DFT results

At the GFN1-xTB (tight binding) level, Sn₅Ge (space group Cm) (+2.4% biaxial strain in the (010) plane) shows an average volume per atom of 32.6 Å³ per atom.
According to revPBE+D3(BJ), SrHgPBr (space group Pmm2) (+2% uniaxial strain along [010]) has a calculated bandgap energy of 0.40 eV.
At the DFT (PBE) level, a sheet of SnSe shows an electron affinity of 3.35 eV.
According to PET-OMat-S (machine-learned potential), CoNi₃AgCd₃ (space group P4mm) has an average volume per atom of 15.3 Å³ per atom.